Compound; Case; Theory; Remark; Result
GaN; complex formed by boron incorporated on the gallium sublattice and beryllium incorporated on the gallium sublattice, charge 0, Cs symmetry, local vibrational mode: the 11th highest of 11, in a phonon gap; r2SCAN meta-GGA; its lab check passed, but had no case like this; "change in harmonic wavenumber when the defect's boron-11 atom is replaced by boron-10 1.5 cm^-1; harmonic ¹⁴N → ¹⁵N isotope shift for an N atom 1.60 Å from the defect B atom -6.5 cm^-1"
GaAs; complex formed by beryllium incorporated on the gallium sublattice and an interstitial lithium atom, charge 0, C3v symmetry, local vibrational mode: the highest of 4; r2SCAN meta-GGA; may depend on the cell's size and k-points; isotope shift Δω of the harmonic mode frequency for the ⁶Li defect relative to the ⁷Li defect 3.4 cm^-1
4H-SiC; complex formed by arsenic incorporated on the silicon sublattice and a carbon self-interstitial, 4H polytype, charge -1, C1 symmetry, local vibrational mode: the highest of 2, mainly a stretch of C-C; r2SCAN meta-GGA; -; "¹²C→¹³C isotope shift of the harmonic frequency for the defect's C atom -30.6 cm^-1; harmonic frequency shift on substituting ¹³C for ¹²C at a neighbouring site 1.45 Å from the defect C atom -18.9 cm^-1"
GaP; complex formed by nitrogen incorporated on the phosphorus sublattice and a phosphorus vacancy, charge +3, Cs symmetry, local vibrational mode: the highest of 3, mainly a stretch of Ga-N; r2SCAN meta-GGA; -; harmonic ¹⁴N → ¹⁵N isotope shift for the defect N atom -17.3 cm^-1